First-principles data

compound	space group	theory	density of states within about 0.2 eV of the Fermi level [states/eV per atom]	spin polarisation near the Fermi level [%]	largest spin moment on one atom [μB]
Co3Mn4Ni	P4/mmm	AM05	0.871	65.63	3.202